First-principles data

## AgMgGaTe3(310) (C2221, orthorhombic)
r2SCAN+rVV10 results
γ_surf: 0.4 J/m^2